Task: estimate the PBEsol result for MgHf3C (Pm-3m).
Answer: density of states within about 0.2 eV of the Fermi energy 0.435 states/eV per atom, GH 98.86 GPa, Hill-averaged Young's modulus 240.6 GPa, elastic stiffness constant C11 306.9 GPa, elastic stiffness constant C12 58.99 GPa and elastic stiffness constant C44 84.95 GPa